formula & system & functional & remark & net charge on the attacked Ta by Bader partitioning [e] & atoms-in-molecules (AIM) net charge of the leaving oxygen [e] \\
\hline
Ta2O5 with an amorphous structure & reaction Ta-O + NH3 → Ta-NH2 + H-O of one molecule with one Ta-O bond, at one 1.92 Å bond picked for a low product, with the attacked Ta bonded to 5 O, and the leaving O to 2 Ta at an angle of 153° to the bond, before the molecule comes & r²SCAN+rVV10 & a learned potential made the glass & 2.95 & -1.17 \\